First-principles data

[PBEsol] MgFBr (P63/mmc), uniaxial [1-100] strain of +2.4%: mean electron mass = 0.37 electron masses